fluorite-type barium chloride; PET-OMAD-S (machine-learned potential); Poisson's ratio (Hill average): 0.374; longitudinal speed of sound in a polycrystal: 3.457 km/s; transverse speed of sound in a polycrystal: 1.552 km/s; elastic Debye temperature: 164.6 K